First-principles data

formula & symmetry & system & method & result \\
\hline
tetragonal AgPd2H2 & I4/mmm & - & PBEsol with the coupling to phonons & γ 3.29 mJ/(mol K²) \\
tetragonal In2Cu & P4/mmm & - & DFT (PBEsol) & mean atomic volume 20 Å³ per atom \\
La3BiO4F4 & P-43m & - & r2SCAN meta-GGA & mass density 6.75 g/cm³; E_hull (compound itself excluded from the hull) 78 meV per atom; cohesion energy 5.95 eV atom⁻¹ \\
monoclinic PdHg2Rb2Cl8 & C2/m & - & HSE06 hybrid DFT & theoretical VBM–CBM gap 3.3 eV \\
Hg2Nb2O7 & I41md & - & r2SCAN meta-GGA & E_f -2.0 eV atom⁻¹ \\
BiCdO2I & Cmcm & - & r2SCAN+D4, averaged at 300 K & average hole effective mass 0.96 m_e \\
rhombohedral TiCa2GeO6 & R-3 & - & DFT (PBEsol) & mass density 4.59 g/cm³ \\
hexagonal YLiI3 & P6322 & - & r2SCAN+rVV10 & minimum ħω_p over polarizations 0.98 eV; fraction of incident solar radiation absorbed by a flat surface 77 % \\
orthorhombic PtBa2 & Pnma & - & DFT-LDA & mass density 6.49 g/cm³; total DOS at the Fermi energy 0.43 per eV per atom \\
hexagonal Zr4P3Te & P63/mmc & - & r2SCAN meta-GGA & E_f -1.4 eV atom⁻¹ \\
SrPb2Cl6 & P-62m & - & r2SCAN+rVV10 & mean atomic volume 25 Å³ per atom \\
Mg2Rh3Al2 & I4/mmm & - & r2SCAN meta-GGA & magnetic moment per atom 0.0 μB/atom \\
BaPTe3 & P21/c & - & r2SCAN, of the electrons alone, at long wavelengths & optical birefringence 0.122; optical index n 2.892 \\
tetragonal Be2Ni6H3 & P4/mmm & - & r2SCAN meta-GGA & mean atomic volume 8 Å³ per atom \\
LaSe2 & P21/c & - & Boltzmann equation in r2SCAN+rVV10 & directionally averaged lattice thermal conductivity κL at 300 K from the r2SCAN phonon BTE 2.52 W/(m·K) \\
orthorhombic LuSi3 & Cmcm & - & r2SCAN+rVV10 & mean atomic volume 18 Å³ per atom \\
tetragonal SnMg & P4/mmm & wavelength: 532, thickness: 10 & PBEsol, for the best-conducting or the mean polarisation & lowest plasmon excitation energy (polarization-averaged or polarized along the best-conducting direction) 12.52 eV \\
tetragonal FeNaAs & P4/nmm & - & r2SCAN meta-GGA & mass density 4.51 g/cm³; E_hull (compound itself excluded from the hull) -63 meV per atom; cohesion energy 3.28 eV atom⁻¹ \\
Y2ThSbO4 & P4/mmm & - & r2SCAN+rVV10, for the best-conducting or the mean polarisation & lowest plasmon excitation energy (polarization-averaged or polarized along the best-conducting direction) 2.00 eV \\
tetragonal Ni5TiKTe2 & P4/mmm & - & r2SCAN+rVV10 & mean atomic volume 18 Å³ per atom \\
RbTe4 & P21/c & - & HSE06 hybrid DFT & theoretical minimum vertical gap between the valence and conduction bands 0.52 eV; theoretical Eg^SOC 0.42 eV \\
Y2Zn2In & P4/mbm & - & DFT (PBE) & E_f -0.5 eV atom⁻¹ \\
cubic WInO3 & Pm-3m & - & DFT (PBEsol) & E_f -1.6 eV atom⁻¹ \\
RhOF & F-43m & temperature: 300 & Boltzmann equation in PET-MAD, on a structure that the potential relaxed and DFT didn't & κC/(κP + κC) at 300 K (phonon BTE, ML potential) 1 %; four-phonon scattering rate normalized to the total rate for heat-carrying phonons at 300 K (BTE with MLP force constants) 6 %; thermal-conductivity-weighted median phonon mean free path at 300 K from the BTE with a machine-learning interatomic potential 117.0 nm \\